Computed values

- Lu4AlGa3C4 (space group Cm): r²SCAN (remark: doubtful: two programs disagree under PBEsol) mean Ga–neighbor distance (2 nearest neighbors) 2.094 Å
- monoclinic Fe₃GaBa₈Se₄ (space group Cm): r²SCAN mean Ga–neighbor distance (2 nearest neighbors) 2.607 Å, mean Fe–neighbor distance (2 nearest neighbors) 2.442 Å